compound & space group & case & method & result \\
\hline
Be$_2$AlF$_7$ & P2$_1$ & - & r2SCAN+rVV10 & lowest zone-center optical phonon frequency 59 1/cm; wavenumber of the highest vibrational mode at the Brillouin zone center with TO–LO splitting 970 1/cm \\
Zr3Po3I2Cl12 & P2 & - & rev-vdW-DF2 & net spin moment 0.0 μ_B/atom \\
Cs$_3$Ag$_3$P$_2$ & R$\bar{3}$m & temperature: 300 & r2SCAN meta-GGA & lattice thermal conductivity along the most conductive direction at 300 K (BTE, r2SCAN) 0.65 W/m-K; Tr(κ$_L$)/3 of the isotopically pure material at 300 K (BTE, r2SCAN functional) 0.62 W/m-K; mean relative phonon linewidth at 300 K (r2SCAN) 4.1 %; wave-like tunneling fraction of the lattice thermal conductivity at 300 K calculated with r2SCAN 19 %; τ$_{4ph}$⁻¹/τ$_{tot}$⁻¹ for heat-carrying modes (r2SCAN-BTE, T = 300 K) 21 %; phonon MFP at 50% of cumulative κ$_L$ at 300 K from the Boltzmann transport equation with r2SCAN 6.4 nm \\
BiTe$_2$ & P4/nmm & - & r2SCAN+rVV10 & α$_{sol}$ (flat surface) 32 %; plasmonic figure of merit −ε′/ε″ at 633 nm 0.39; reflectance at 633 nm 66 % \\
L12 LuPt$_3$ & - & - & r2SCAN, from the optical spectrum & free-carrier plasma frequency ω$_p$ 5.02 eV \\
LiTiIn$_2$ & Cmmm & - & r2SCAN meta-GGA & maximum local moment m$_{max}$ 0.71 μB; saturation magnetization 0.00 T; unsigned degree of spin polarisation at E$_F$ 0.0 %; energetic preference for ferromagnetism over the lowest-lying alternative ordering -8 meV per magnetic atom \\
cubic K$_2$Sn$_2$O$_3$ & - & - & r2SCAN+rVV10 & maximum eigenvalue of the hole effective-mass tensor 0.25 m₀; vertical energy spacing from the valence band edge to the next band below 2.32 eV; minimum CB to CB+1 separation ΔE$_{min}$ around the CBM 0.00 eV; minimum VB1–VB2 splitting over states near the VBM 2.17 eV \\
Hg$_5$As$_2$I$_4$ & I$\bar{4}$ & - & r2SCAN+rVV10 & formation energy from the elements -0.2 eV per atom \\